Calculated properties

At the HSE06 on r2SCAN geometries level, an O atom (bonded to 2 In, 1 Ga and 1 Zn; 2.52 Å from the defect) at an O vacancy holding one H (charge -1; as H on metal; the missing O was bonded to 1 In, 2 Ga and 1 Zn; nearest metals Ga at 1.8 Å, In at 1.9 Å, Ga at 2.3 Å, Zn at 2.3 Å and Ga at 3.5 Å) in non-crystalline In–Ga–Zn oxide with [In]:[Ga]:[Zn] = 3:2:1 (remark: such values missed their lab check; a learned potential made the glass; metals trap two of the electrons, and in HSE06 such forms are almost never as stable as charge +1) shows a quadrupole coupling C_Q of ¹⁷O of 2.56 MHz.
According to LAK on r2SCAN geometries, an O atom (bonded to 4 Zn at 1.91 to 1.99 Å) in a-InZnO (In:Zn = 2:1) (defect-free, quenched sample 4) (remark: such values missed their lab check; a learned potential made the glass) has a quadrupole coupling C_Q of ¹⁷O of -1.05 MHz.
According to HSE06 on r2SCAN geometries, an O atom (neighbours Zn at 1.89 Å (which has 3 O), Zn at 1.95 Å (5 O), Zn at 1.98 Å (5 O); 3.06 Å from the defect) at interstitial H (charge -1; as H on metal; nearest metals Zn at 1.6 Å, Zn at 1.6 Å, Ga at 3.0 Å, Zn at 3.5 Å and Zn at 3.6 Å) in a-GaZnO (Ga:Zn = 1:2) (remark: such values missed their lab check; a learned potential made the glass; usually not the lowest form at this charge; includes a lasting rearrangement of the glass) has a quadrupole coupling C_Q of ¹⁷O of 3.11 MHz and a field-gradient asymmetry η of 0.42.
At the HSE06 on r2SCAN geometries level, an O atom (bonded to 2 In and 1 Ga; 2.84 Å from the defect) at interstitial H (charge -1; as H on metal; nearest metals Zn at 1.7 Å, In at 1.8 Å, Ga at 2.8 Å, In at 3.3 Å and In at 3.4 Å) in non-crystalline In–Ga–Zn oxide with [In]:[Ga]:[Zn] = 4:1:1 (remark: such values missed their lab check; a learned potential made the glass; usually not the lowest form at this charge) shows a quadrupole coupling C_Q of ¹⁷O of 4.95 MHz.
At the HSE06 on r2SCAN geometries level, an O atom (bonded to 1 In, 2 Ga and 1 Zn; 3.44 Å from the defect) at an O vacancy with one H 3.1 Å away (charge -1; as H on metal; the missing O was bonded to 1 Ga and 2 Zn; the metals nearest to the vacant site are Zn at 1.6 Å, Ga at 1.6 Å, Zn at 2.2 Å, Zn at 2.6 Å and In at 3.3 Å) in non-crystalline In–Ga–Zn oxide with [In]:[Ga]:[Zn] = 2:1:1 (remark: such values missed their lab check; a learned potential made the glass; the structure isn't a minimum in HSE06; it may ionize in a larger cell; metals trap two of the electrons, and in HSE06 such forms are almost never as stable as charge +1; the sign means little, as η is near 1) shows a quadrupole coupling C_Q of ¹⁷O of 3.87 MHz.
At the r2SCAN level, an O atom (bonded to 4 Zn; 2.78 Å from the defect) at an O vacancy with one H 2.3 Å away (charge -1; as H on metal; the missing O was bonded to 1 In and 4 Zn; the metals nearest to the vacant site are Zn at 1.5 Å, Zn at 1.7 Å, Zn at 2.0 Å, Zn at 2.4 Å and In at 2.4 Å) in a-InZnO (In:Zn = 1:5) (remark: such values missed their lab check; a learned potential made the glass; it may ionize in a larger cell; metals trap two of the electrons, and in HSE06 such forms are almost never as stable as charge +1) shows a quadrupole coupling C_Q of ¹⁷O of 3.78 MHz and a field-gradient asymmetry η of 0.35.
According to LAK on r2SCAN geometries, an O atom (bonded to 1 In and 2 Ga at 1.84 to 2.26 Å) in amorphous In-Ga-Zn oxide (In:Ga:Zn = 2:3:1) (defect-free, quenched sample 3) (remark: such values missed their lab check; a learned potential made the glass) has a quadrupole coupling C_Q of ¹⁷O of 5.88 MHz.
At the LAK on r2SCAN geometries level, an O atom (bonded to 2 In and 1 Ga at 1.82 to 2.19 Å) in amorphous In-Ga-Zn oxide (In:Ga:Zn = 1:2:1) (defect-free, quenched sample 8) (remark: such values missed their lab check; a learned potential made the glass) shows a quadrupole coupling C_Q of ¹⁷O of 4.86 MHz.
At the r2SCAN level, an O atom (bonded to 1 In and 3 Zn; 3.67 Å from the defect) at an O vacancy (charge +2; the missing O was bonded to 1 In and 3 Zn; nearest metals Zn at 2.3 Å, In at 2.3 Å, Zn at 2.6 Å, Zn at 2.7 Å and Zn at 2.7 Å) in a-InZnO (In:Zn = 1:3) (remark: such values missed their lab check; a learned potential made the glass) shows a quadrupole coupling C_Q of ¹⁷O of 4.05 MHz and a field-gradient asymmetry η of 0.52.
At the LAK on r2SCAN geometries level, an O atom (bonded to 3 Ga; 3.66 Å from the defect) at an O vacancy (charge +2; the missing O was bonded to 1 In and 2 Ga; nearest metals Ga at 2.1 Å, In at 2.3 Å, Ga at 3.1 Å, Ga at 3.5 Å and In at 3.6 Å) in a-InGaO (In:Ga = 1:5) (remark: such values missed their lab check; a learned potential made the glass) shows a quadrupole coupling C_Q of ¹⁷O of -4.87 MHz.
At the HSE06 on r2SCAN geometries level, an O atom (bonded to 2 Ga and 1 Zn; 2.69 Å from the defect) at an O vacancy (charge +2; the missing O was bonded to 2 Ga and 1 Zn; nearest metals Ga at 1.9 Å, Zn at 2.0 Å, Ga at 2.7 Å, Ga at 3.3 Å and Zn at 3.4 Å) in amorphous Ga-Zn oxide (Ga:Zn = 1:1) (remark: such values missed their lab check; a learned potential made the glass) shows a quadrupole coupling C_Q of ¹⁷O of -5.52 MHz.
At the LAK on r2SCAN geometries level, an O atom (neighbours Ga at 1.84 Å (which has 4 O), Ga at 1.86 Å (5 O), In at 2.05 Å (6 O); 3.53 Å from the defect) at an O vacancy with one H 4.3 Å away (charge -1; as H on metal; the missing O was bonded to 2 In and 1 Ga; the metals nearest to the vacant site are In at 1.8 Å, In at 2.0 Å, In at 2.2 Å, In at 2.3 Å and In at 3.8 Å) in a-InGaO (In:Ga = 2:1) (remark: such values missed their lab check; a learned potential made the glass; it may ionize in a larger cell; metals trap two of the electrons, and in HSE06 such forms are almost never as stable as charge +1) shows a quadrupole coupling C_Q of ¹⁷O of 4.29 MHz and a field-gradient asymmetry η of 0.47.
According to r2SCAN, an O atom (bonded to 4 In; 2.32 Å from the defect) at an O vacancy (charge +2; the missing O was bonded to 4 In; nearest metals In at 1.8 Å, In at 2.4 Å, In at 2.9 Å, In at 3.0 Å and Zn at 3.2 Å) in amorphous In-Zn oxide (In:Zn = 5:1) (remark: such values missed their lab check; a learned potential made the glass) has a quadrupole coupling C_Q of ¹⁷O of -3.23 MHz and a field-gradient asymmetry η of 0.33.
At the r2SCAN with semicore states level, an O atom (bonded to 2 In and 1 Ga at 1.82 to 2.17 Å) in a-InGaO (In:Ga = 1:2) (defect-free, quenched sample 6) (remark: such values missed their lab check; a learned potential made the glass; the sign means little, as η is near 1) shows a quadrupole coupling C_Q of ¹⁷O of 4.92 MHz.
According to r2SCAN with semicore states, an O atom (bonded to 2 In, 1 Ga and 1 Zn at 1.86 to 2.48 Å) in non-crystalline In–Ga–Zn oxide with [In]:[Ga]:[Zn] = 5:1:6 (defect-free, quenched sample 7) (remark: such values missed their lab check; a learned potential made the glass) has a quadrupole coupling C_Q of ¹⁷O of 2.84 MHz.
At the HSE06 on r2SCAN geometries level, an O atom (bonded to 3 Ga; 2.96 Å from the defect) at interstitial H (charge -1; as a hydroxyl; nearest metals Ga at 2.4 Å, Zn at 2.5 Å, Zn at 2.7 Å, Ga at 3.2 Å and Ga at 3.2 Å) in a-GaZnO (Ga:Zn = 2:1) (remark: such values missed their lab check; a learned potential made the glass; metals trap two of the electrons) shows a quadrupole coupling C_Q of ¹⁷O of 5.72 MHz.
At the HSE06 on r2SCAN geometries level, an O atom (bonded to 2 In and 1 Zn; 3.11 Å from the defect) at an O vacancy holding one H (charge -1; as H on metal; the missing O was bonded to 2 In and 1 Ga; nearest metals In at 2.0 Å, Ga at 2.2 Å, In at 2.3 Å, In at 3.4 Å and Ga at 3.6 Å) in non-crystalline In–Ga–Zn oxide with [In]:[Ga]:[Zn] = 3:1:1 (remark: such values missed their lab check; a learned potential made the glass; metals trap two of the electrons, and in HSE06 such forms are almost never as stable as charge +1) shows a quadrupole coupling C_Q of ¹⁷O of 4.71 MHz.
According to r2SCAN, an O atom (bonded to 2 In and 1 Zn; 1.97 Å from the defect) at an O vacancy (charge +2; the missing O was bonded to 3 In and 1 Ga; nearest metals In at 2.0 Å, In at 2.2 Å, Ga at 2.4 Å, In at 2.8 Å and Zn at 3.6 Å) in InGaZnO<sub>4</sub> in a low-density amorphous state at 4.75 g/cm³ (remark: such values missed their lab check; a learned potential made the glass; includes a lasting rearrangement of the glass) has a quadrupole coupling C_Q of ¹⁷O of 4.65 MHz and a field-gradient asymmetry η of 0.21.
At the r2SCAN level, an O atom (bonded to 1 Ga and 3 Zn; to 1 Ga and 2 Zn without the defect; 2.70 Å from the defect) at interstitial H (charge -1; as H on metal; nearest metals Zn at 1.7 Å, Zn at 2.0 Å, Zn at 2.4 Å, Zn at 2.5 Å and Zn at 2.9 Å) in a-GaZnO (Ga:Zn = 1:5) (remark: such values missed their lab check; a learned potential made the glass; usually not the lowest form at this charge) shows a quadrupole coupling C_Q of ¹⁷O of 3.26 MHz and a field-gradient asymmetry η of 0.88.
According to LAK on r2SCAN geometries, an O atom (bonded to 3 In and 1 Ga; 3.03 Å from the defect) at an O vacancy holding two H (charge +2; as one H on metal and a hydroxyl; the missing O was bonded to 2 Ga and 1 Zn; nearest metals Ga at 1.8 Å, Zn at 1.9 Å, Ga at 2.8 Å, Ga at 3.2 Å and In at 3.5 Å) in non-crystalline In–Ga–Zn oxide with [In]:[Ga]:[Zn] = 10:1:1 (remark: such values missed their lab check; a learned potential made the glass) has a quadrupole coupling C_Q of ¹⁷O of 3.16 MHz.
At the LAK on r2SCAN geometries level, an O atom (bonded to 3 In at 2.08 to 2.13 Å) in non-crystalline In–Ga–Zn oxide with [In]:[Ga]:[Zn] = 2:1:3 (defect-free, quenched sample 5) (remark: such values missed their lab check; a learned potential made the glass) shows a quadrupole coupling C_Q of ¹⁷O of 5.44 MHz.
At the r2SCAN with semicore states level, an O atom (bonded to 1 In, 1 Ga and 2 Zn at 1.86 to 2.24 Å) in non-crystalline In–Ga–Zn oxide with [In]:[Ga]:[Zn] = 1:3:2 (defect-free, quenched sample 6) (remark: such values missed their lab check; a learned potential made the glass) shows a quadrupole coupling C_Q of ¹⁷O of 2.28 MHz.
According to r2SCAN, an O atom (bonded to 1 Ga and 3 Zn; 3.33 Å from the defect) at an O vacancy with one H 4.2 Å away (charge -1; as H on metal; the missing O was bonded to 4 Zn; the metals nearest to the vacant site are Zn at 1.5 Å, Zn at 1.7 Å, In at 2.1 Å, Zn at 2.7 Å and Zn at 3.3 Å) in non-crystalline In–Ga–Zn oxide with [In]:[Ga]:[Zn] = 1:1:4 (remark: such values missed their lab check; a learned potential made the glass; it may ionize in a larger cell; metals trap two of the electrons, and in HSE06 such forms are almost never as stable as charge +1) has a quadrupole coupling C_Q of ¹⁷O of 2.85 MHz and a field-gradient asymmetry η of 0.52.
At the HSE06 on r2SCAN geometries level, an O atom (bonded to 3 In and 1 Ga; to 2 In and 1 Ga without the defect; 3.01 Å from the defect) at interstitial H (charge -1; as a hydroxyl; nearest metals Ga at 2.6 Å, In at 2.7 Å, In at 2.9 Å, In at 2.9 Å and Ga at 2.9 Å) in a-InGaO (In:Ga = 1:1) (remark: such values missed their lab check; a learned potential made the glass; metals trap two of the electrons, and in HSE06 such forms are almost never as stable as charge +1; the sign means little, as η is near 1) shows a quadrupole coupling C_Q of ¹⁷O of -3.67 MHz.
According to r2SCAN, an O atom (bonded to 1 In and 3 Zn; 3.70 Å from the defect) at interstitial H (charge -1; as a hydroxyl; nearest metals Zn at 2.5 Å, Zn at 2.7 Å, In at 2.8 Å, Zn at 2.8 Å and In at 3.1 Å) in a-InZnO (In:Zn = 1:2) (remark: such values missed their lab check; a learned potential made the glass; it may ionize in a larger cell; metals trap two of the electrons, and in HSE06 such forms are almost never as stable as charge +1; includes a lasting rearrangement of the glass; the sign means little, as η is near 1) has a quadrupole coupling C_Q of ¹⁷O of -2.76 MHz and a field-gradient asymmetry η of 0.95.
According to HSE06 on r2SCAN geometries, an O atom (bonded to 3 In; 2.68 Å from the defect) at interstitial H (charge -1; as H on metal; nearest metals In at 1.7 Å, Ga at 2.6 Å, In at 2.7 Å, Ga at 2.8 Å and Zn at 2.8 Å) in amorphous In-Ga-Zn oxide (In:Ga:Zn = 1:4:1) (remark: such values missed their lab check; a learned potential made the glass; usually not the lowest form at this charge; the sign means little, as η is near 1) has a quadrupole coupling C_Q of ¹⁷O of 3.27 MHz.
According to LAK on r2SCAN geometries, an O atom (bonded to 3 In and 1 Ga at 2.12 to 2.23 Å) in a-InGaO (In:Ga = 3:1) (defect-free, quenched sample 7) (remark: such values missed their lab check; a learned potential made the glass) has a quadrupole coupling C_Q of ¹⁷O of -2.30 MHz.
According to LAK on r2SCAN geometries, an O atom (neighbours Zn at 1.91 Å (which has 3 O), Ga at 1.92 Å (4 O), In at 2.22 Å (6 O), Zn at 2.30 Å (3 O); 2.72 Å from the defect) at an O vacancy holding one H (charge -1; as H on metal; the missing O was bonded to 1 In and 3 Zn; nearest metals Zn at 1.7 Å, In at 1.8 Å, Zn at 2.2 Å, Zn at 2.5 Å and Zn at 3.5 Å) in amorphous In-Ga-Zn oxide (In:Ga:Zn = 1:1:2) (remark: such values missed their lab check; a learned potential made the glass; it may ionize in a larger cell; metals trap two of the electrons, and in HSE06 such forms are almost never as stable as charge +1) has a quadrupole coupling C_Q of ¹⁷O of 3.23 MHz and a field-gradient asymmetry η of 0.39.
According to LAK on r2SCAN geometries, an O atom (bonded to 2 Ga and 2 Zn; 2.71 Å from the defect) at interstitial H (charge -1; as H on metal; nearest metals Zn at 1.7 Å, Ga at 2.0 Å, Zn at 2.0 Å, Ga at 3.1 Å and Zn at 3.2 Å) in non-crystalline In–Ga–Zn oxide with [In]:[Ga]:[Zn] = 2:1:2 (remark: such values missed their lab check; a learned potential made the glass; usually not the lowest form at this charge) has a quadrupole coupling C_Q of ¹⁷O of 2.53 MHz.
According to LAK on r2SCAN geometries, an O atom (bonded to 3 Ga at 1.84 to 1.87 Å) in a-GaZnO (Ga:Zn = 5:1) (defect-free, quenched sample 5) (remark: such values missed their lab check; a learned potential made the glass) has a quadrupole coupling C_Q of ¹⁷O of 4.56 MHz.
According to HSE06 on r2SCAN geometries, an O atom (bonded to 3 Ga; 3.58 Å from the defect) at an O vacancy (charge +2; the missing O was bonded to 3 Ga; nearest metals Ga at 2.2 Å, Ga at 2.5 Å, Ga at 2.5 Å, Ga at 3.0 Å and Ga at 3.6 Å) in non-crystalline Ga<sub>2</sub>O<sub>3</sub> (remark: such values missed their lab check; a learned potential made the glass) has a quadrupole coupling C_Q of ¹⁷O of 4.66 MHz.
At the HSE06 on r2SCAN geometries level, an O atom (bonded to 3 In; 2.87 Å from the defect) at an O vacancy with one H 3.6 Å away (charge -1; as H on metal; the missing O was bonded to 3 In and 1 Ga; the metals nearest to the vacant site are Zn at 1.5 Å, Ga at 1.6 Å, In at 2.5 Å, Zn at 2.8 Å and Zn at 3.5 Å) in non-crystalline In–Ga–Zn oxide with [In]:[Ga]:[Zn] = 3:1:2 (remark: such values missed their lab check; a learned potential made the glass; it may ionize in a larger cell; metals trap two of the electrons, and in HSE06 such forms are almost never as stable as charge +1) shows a quadrupole coupling C_Q of ¹⁷O of 4.56 MHz.